Simulation summary

Q: What does rev-vdW-DF2 give for CO2 dissociation to CO + O on Mo(110) with 10.7 preadsorbed CO per nm² (slab cell with a surface area of 1.12 nm²) (remark: this method missed its lab check on clean surfaces' barriers; the saddle is mainly another motion than the bond's breaking)?
A: The activation energy from the adsorbed reactant is 0.33 eV and the transition-state energy relative to the separately adsorbed products is 1.40 eV.

Task: estimate the optB88-vdW//rev-vdW-DF2 result for the reaction cyclo[C(CC)CHCHCHCHCH]* → cyclo[C(CC)CCHCHCHCH]* + H* on Ru(10-15) (remark: the same calculation in rev-vdW-DF2 missed its lab check).
Answer: activation energy from the adsorbed reactant 0.76 eV